Calculated properties

| formula | symmetry | system | method | remark | result |
|---|---|---|---|---|---|
| rubidium ytterbium chloride (Rb2YbCl4) | I4/mmm | - | PBEsol | - | C33 40.70 GPa; C44 6.02 GPa; ν_H 0.294; longitudinal wave velocity of the polycrystalline aggregate 3.088 km/s; aggregate shear-wave velocity V_S 1.669 km/s; Debye temperature Θ_D from the average sound velocity 173.7 K |
| yttrium palladium cadmium germanide (YPdCdGe2) | F222 | - | AM05 | - | mean density of states in a window of roughly ±0.4 eV centred on E_F 0.254 states/eV per atom |
| yttrium zinc germanide (YZn2Ge) | P4/mmm | - | HSE06 | - | mean density of states in a window of roughly ±0.2 eV centred on E_F 0.235 states/eV per atom; mean carrier speed at the Fermi energy 10.70 10⁵ m/s; Voigt–Reuss–Hill shear modulus 52.26 GPa; E_VRH 126.4 GPa; C11 145.6 GPa; C12 60.94 GPa |
| Zn4Sn3GeN8 | P1 | at 15 GPa | HSE12s | - | theoretical E_g (direct) 2.372 eV |
| SnGe5N8 | F-43m | +0.8% biaxial strain in the (001) plane | HSE06 | - | theoretical E_g (direct) 3.005 eV |
| MgMn2O8 | P-3m1 | - | r2SCAN+D3(BJ) | - | formation energy from the elements -1.51 eV atom⁻¹ |
| AlGaSSe2 | Cc | -4.5% biaxial (001) strain at constant perpendicular cell length | PET-MAD-S 1.6 (machine-learned potential) | without LO-TO splitting | maximum zone-center phonon frequency (no LO-TO splitting) 504 1/cm |
| BaPd2Pt2Ag | Imm2 | - | PBEsol+DMFT | - | largest persistent d-electron local moment in the paramagnet 0.040 Bohr magnetons; largest instantaneous d-electron local moment 0.648 Bohr magnetons; m*/m_band 1.030 |